{"compound": "orthorhombic ScSI", "space_group": "No. 59", "method": "r2SCAN+rVV10", "electron effective mass in the lightest direction [mₑ]": 0.97, "electron effective mass in the heaviest direction [mₑ]": 4.88, "conduction-band density of states effective mass [mₑ]": 5.58, "energy separation to the next conduction band at the CBM [eV]": 0.68, "minimum energy separation to the next conduction band for states near the CBM [eV]": 0.00, "effective hole mass mh* along the direction of smallest mass [mₑ]": 0.23}
{"compound": "hexagonal NbNaO2", "space_group": "No. 187", "method": "a calculation of effective masses (r2SCAN on HSE06's structure, without spin-orbit coupling)", "electron effective mass in the lightest direction [mₑ]": 0.91, "electron effective mass in the heaviest direction [mₑ]": 1.55, "conduction-band density of states effective mass [mₑ]": 3.93, "energy separation to the next conduction band at the CBM [eV]": 0.42, "minimum energy separation to the next conduction band for states near the CBM [eV]": 0.18, "average hole effective mass [mₑ]": 0.73}
{"compound": "rhombohedral AlGeSe", "space_group": "No. 166", "method": "r2SCAN meta-GGA", "electron effective mass in the lightest direction [mₑ]": 0.50, "electron effective mass in the heaviest direction [mₑ]": 0.64, "conduction-band density of states effective mass [mₑ]": 1.70, "energy separation to the next conduction band at the CBM [eV]": 0.36, "minimum energy separation to the next conduction band for states near the CBM [eV]": 0.24, "effective hole mass mh* along the direction of smallest mass [mₑ]": 0.27}
{"compound": "orthorhombic InTeI", "space_group": "No. 36", "method": "r2SCAN meta-GGA", "electron effective mass in the lightest direction [mₑ]": 0.18, "electron effective mass in the heaviest direction [mₑ]": 0.41, "conduction-band density of states effective mass [mₑ]": 0.23, "energy separation to the next conduction band at the CBM [eV]": 0.73, "minimum energy separation to the next conduction band for states near the CBM [eV]": 0.59, "abs(Ec↑ − Ec↓) [eV]": 0.00}
{"compound": "tetragonal Cu2BaS2", "method": "DFT (PBE)", "electron effective mass in the lightest direction [mₑ]": 0.218, "electron effective mass in the heaviest direction [mₑ]": 2.72, "conduction-band density of states effective mass [mₑ]": 0.451, "energy separation to the next conduction band at the CBM [eV]": 0.80, "effective hole mass mh* along the direction of smallest mass [mₑ]": 1.476, "largest principal effective mass of holes [mₑ]": 2.738}
{"compound": "CaGeN2", "space_group": "P212121", "method": "a calculation of effective masses (r2SCAN on LDA's structure, without spin-orbit coupling)", "electron effective mass in the lightest direction [mₑ]": 0.35, "electron effective mass in the heaviest direction [mₑ]": 0.36, "conduction-band density of states effective mass [mₑ]": 0.35, "energy separation to the next conduction band at the CBM [eV]": 0.84, "minimum energy separation to the next conduction band for states near the CBM [eV]": 0.73, "average hole effective mass [mₑ]": 1.45}
{"compound": "orthorhombic TlHS", "space_group": "No. 36", "method": "r2SCAN meta-GGA", "electron effective mass in the lightest direction [mₑ]": 0.30, "electron effective mass in the heaviest direction [mₑ]": 0.37, "conduction-band density of states effective mass [mₑ]": 0.53, "energy separation to the next conduction band at the CBM [eV]": 0.27, "minimum energy separation to the next conduction band for states near the CBM [eV]": 0.00, "effective hole mass mh* along the direction of smallest mass [mₑ]": 0.29}
{"compound": "orthorhombic Cu2BaO2", "space_group": "No. 69", "method": "r2SCAN meta-GGA", "electron effective mass in the lightest direction [mₑ]": 0.23, "electron effective mass in the heaviest direction [mₑ]": 1.30, "conduction-band density of states effective mass [mₑ]": 0.40, "energy separation to the next conduction band at the CBM [eV]": 0.30, "minimum energy separation to the next conduction band for states near the CBM [eV]": 0.23, "effective hole mass mh* along the direction of smallest mass [mₑ]": 0.31}
{"compound": "monoclinic TaZrYO6", "space_group": "No. 9", "method": "r2SCAN meta-GGA", "electron effective mass in the lightest direction [mₑ]": 1.09, "electron effective mass in the heaviest direction [mₑ]": 2.57, "conduction-band density of states effective mass [mₑ]": 1.79, "energy separation to the next conduction band at the CBM [eV]": 0.36, "minimum energy separation to the next conduction band for states near the CBM [eV]": 0.25, "abs(Ec↑ − Ec↓) [eV]": 0.00}
{"compound": "rhombohedral Mg4LiSb2As", "space_group": "No. 166", "method": "r2SCAN meta-GGA", "electron effective mass in the lightest direction [mₑ]": 0.28, "electron effective mass in the heaviest direction [mₑ]": 0.40, "conduction-band density of states effective mass [mₑ]": 1.09, "energy separation to the next conduction band at the CBM [eV]": 0.21, "minimum energy separation to the next conduction band for states near the CBM [eV]": 0.10, "effective hole mass mh* along the direction of smallest mass [mₑ]": 0.60}
{"compound": "tetragonal TiHfKN3", "space_group": "No. 107", "method": "r2SCAN meta-GGA", "electron effective mass in the lightest direction [mₑ]": 0.25, "electron effective mass in the heaviest direction [mₑ]": 22.86, "conduction-band density of states effective mass [mₑ]": 0.90, "energy separation to the next conduction band at the CBM [eV]": 2.91, "minimum energy separation to the next conduction band for states near the CBM [eV]": 2.62, "effective hole mass mh* along the direction of smallest mass [mₑ]": 0.52}
{"compound": "orthorhombic FeCa3As3", "space_group": "No. 62", "method": "r2SCAN meta-GGA", "electron effective mass in the lightest direction [mₑ]": 0.84, "electron effective mass in the heaviest direction [mₑ]": 40.75, "conduction-band density of states effective mass [mₑ]": 6.46, "energy separation to the next conduction band at the CBM [eV]": 0.00, "minimum energy separation to the next conduction band for states near the CBM [eV]": 0.00, "abs(Ec↑ − Ec↓) [eV]": 0.00}